{"formula": "Pb13TcS14", "sg": "R-3", "xc": "r2SCAN+rVV10", "remark": "the magnetic order is undecided", "net magnetization [μB per atom]": 0.08}
{"formula": "trigonal SnCu2CaS4", "sg": "P3121", "xc": "DFT-HSE06", "formation energy per atom [eV per atom]": -0.86}
{"formula": "YbTi8O6", "sg": "C2/m", "xc": "DFT-r2SCAN", "V/N [Å³ per atom]": 12.8}
{"formula": "Ir5Si4", "sg": "P-1", "case": "(1-11) surface", "xc": "DFT-r2SCAN", "electron work function [eV]": 4.83}
{"formula": "orthorhombic TiSeS", "sg": "Pnma", "xc": "DFT-PBEsol", "net magnetization [μB per atom]": 0.00}
{"formula": "BaGd7Sc8HO15", "sg": "Cm", "xc": "DFT-r2SCAN", "formation energy per atom [eV per atom]": -2.88}
{"formula": "rhombohedral Hf2ScBaN4", "sg": "R-3m", "xc": "DFT-r2SCAN", "G [GPa]": 132, "Young modulus [GPa]": 318}
{"formula": "tetragonal PbBaTe2", "sg": "P41212", "xc": "r2SCAN+rVV10", "net magnetization [μB per atom]": 0.00}
{"formula": "orthorhombic Ba3NaSiS3", "sg": "Pban", "xc": "DFT-r2SCAN", "net magnetization [μB per atom]": 0.00}
{"formula": "(001)-oriented scheelite scandium vanadate surface", "xc": "DFT-r2SCAN", "surface energy γ [J/m^2]": 0.70}
{"formula": "rhombohedral Ba2TlF7", "sg": "R-3", "case": "Ag_i defect", "xc": "DFT-r2SCAN", "remark": "may include the filling of a band", "interstitial silver binding energy [eV]": 0.07}
{"formula": "orthorhombic Zn3Ni7", "sg": "Cmmm", "xc": "DFT-r2SCAN", "V/N [Å³ per atom]": 11.1}